Simulation summary

Crystal  Space group  System  Method  Remark  Result
MgTiNi4  F-43m  Cu substituting for Ni, 1 in 16  optB88-vdW  -  average DOS within approximately ±0.4 eV of the Fermi level 0.842 states/eV per atom
Zr2PdNi3Al2  P3m1  Sn substituting for Al (next to 3 Ni and 3 Pd), 1 in 8  r²SCAN  -  average DOS within approximately ±0.4 eV of the Fermi level 0.565 states/eV per atom
Al₇CdIn₆Mg₂Sr₄  C2, no. 5  two solute atoms near each other  GGA-PBEsol  -  average DOS within approximately ±0.4 eV of the Fermi level 0.291 states/eV per atom
CaPt₄Sn₂Y  P6̄m2, no. 187  Ag dopant on a Pt site (Ag_{Pt}) (next to 3 Ca, 4 Pt, 3 Sn and 1 Y), substituted fraction x = 1/16  r²SCAN+SOC  -  average DOS within approximately ±0.4 eV of the Fermi level 0.451 states/eV per atom
Al₃Ni₂Ru  P3̄m1, no. 164  Si dopant on an Al site (Si_{Al}) (next to 6 Ni and 2 Ru), substituted fraction x = 1/18  GGA-PBEsol  -  average DOS within approximately ±0.4 eV of the Fermi level 0.515 states/eV per atom
Ge₃Nb₃Ti₂  P6₃/mcm, no. 193  Sc dopant on a Ti site (Sc_{Ti}), substituted fraction x = 1/8  HISS  doubtful: the cells may differ in a second way, such as a distortion that only some of them made, so their differences needn't come from the stated change  average DOS within approximately ±0.4 eV of the Fermi level 0.502 states/eV per atom
AgMg₄Pt₂  R3̄m, no. 166  Cu dopant on an Ag site (Cu_{Ag}), substituted fraction x = 1/4  r²SCAN+rVV10  -  average DOS within approximately ±0.4 eV of the Fermi level 0.327 states/eV per atom
Co₇Rh₃  P6̄m2, no. 187  Zn dopant on a Co site (Zn_{Co}) (site 3 of 4), x_Zn = 14.3%  HSE  doubtful: the run may have ended in a false, metastable or unconverged electronic or spin state  average DOS within approximately ±0.4 eV of the Fermi level 0.400 states/eV per atom; DOS spin polarization near E_F -30.26 %; total spin moment m_s of the cell 13.58 μB; largest atomic spin magnetic moment 2.208 μB